* bare cubic zinc-blende ZnS(110), etch step SF6(g) → F and SF5, at the surface (SF6 breaking its S-F bond), simulation cell with a 1.22 nm² cross-section parallel to the surface: r²SCAN+rVV10 ZPE contribution to the adsorption energy of the unreacted adsorbed state 0.01 eV
* SiH3N(CH3)2 on the CH3O-modified NbSi2(10-12) slab (silicon termination, initial CH3O surface density 3.9 per nm²), 1.53 nm² of surface per periodic cell: optB88-vdW//rev-vdW-DF2 (remark: the same calculation in rev-vdW-DF2 missed its lab check on clean surfaces; an adsorbed state may be short-lived) adsorption energy ΔE_ads (exothermic negative) -1.20 eV
* an adlayer of CN on Al/Cu-terminated θ-CuAl2(101), 1.41 nm² cell: RPBE//rev-vdW-DF2 (remark: not checked against measurements; the surface itself rearranges; at best metastable in rev-vdW-DF2; may be far too high, as forms that rebuild the surface were set aside) adsorbate formation energy, averaged over all adsorbates at 7.8/nm², with respect to CH4(g), NH3(g) and H2(g) 2.98 eV, adsorbate formation energy, averaged over all adsorbates at 8.5/nm², with respect to CH4(g), NH3(g) and H2(g) 3.09 eV
* clean Ru(0001), loss peak (mostly the wag of CH2 bonded to C and three Ru) in the infrared difference spectrum (after less before, reacting groups only, field normal to the surface, 20 cm-1 line width) of the step Et* + H* → C2H6 (earlier: C2H6 dissociates at a bond to H), cell covering 1.0 square nanometres: r²SCAN+rVV10 (remark: such values missed their lab check in r2SCAN+rVV10; the product may have lower forms) ω_harm 1427 cm-1